* Hf2FeNiBi2 (space group I-42d): DFT-r2SCAN mean electron effective mass 0.89 m_e
* ZnTiWO$_{6}$ (space group P$\bar{3}$1c): DFT-r2SCAN volume 10.9 Å³/atom
* BeCdSi$_{2}$P$_{4}$ (space group I$\bar{4}$): DFT-r2SCAN mean electron effective mass 0.46 m_e
* Mg$_{4}$IrPt$_{3}$ (space group P4/mmm): DFT-r2SCAN nearest neighbours (Mg–Ir) 2.69 Å, nearest neighbours (Mg–Pt) 2.69 Å
* CdNp$_{4}$O$_{12}$ (space group P$\bar{1}$): DFT-HSE06 calculated least direct gap 2.93 eV
* TaOSCl$_{7}$ (space group Pnma): r2SCAN+rVV10 formation energy -1.28 eV/atom
* thortveitite-type Mg2As2O7 (space group C2/m): DFT-r2SCAN elastic constant (C44) 85.2 GPa, elastic constant (C55) 58.1 GPa, elastic constant (C66) 46.5 GPa, elastic constant (C15) 17.9 GPa, elastic constant (C25) 10.3 GPa, elastic constant (C35) 4.8 GPa
* Cs$_{2}$LiMo$_{3}$F$_{12}$ (space group R$\bar{3}$m): r2SCAN+U mean electron effective mass 1.20 m_e
* Sr$_{10}$Bi$_{3}$Sb$_{3}$ (space group P$\bar{6}$2m): r2SCAN+rVV10 electrons outside the atoms per formula unit 0.62
* Ba$_{3}$SnN (space group P6$_{3}$/mmc): r2SCAN+rVV10 sizes of spin moments (with spin-orbit coupling, Sn) 0.33 μB, net spin moment (with spin-orbit coupling) 0.72 μB per formula unit
* ZrCoNiIn (space group F$\bar{4}$3m): DFT-r2SCAN magnetisation 0.37 T, spin polarisation at Fermi level 68 %
* body-centered cubic Sn, 119Sn Mössbauer parameters: DFT-r2SCAN isomer shift against CaSnO3 or SnO2 (Sn) 2.86 mm/s, quadrupole splitting (Sn) 0.00 mm/s
* GaAl$_{4}$ (space group I4/mmm): DFT-r2SCAN permittivity at 633 nm (ε1) -61, permittivity at 633 nm (ε2) 34
* FeAlSi (space group I4mm): DFT-r2SCAN interband ε2 (3 eV) 21, interband ε2 (5 eV) 19
* Ac2GeCl2 (space group P-3m1): r2SCAN+rVV10 distance to the next valence band 0.00 eV
* Cs2NaCu2Cl6 (space group C2/m): r2SCAN+U+rVV10 site moments (Cu) 0.30 μB